{"compound": "ULuBa2O6", "space_group": "#87", "method": "r2SCAN+U", "magnetic moment [μB/atom]": 0.00}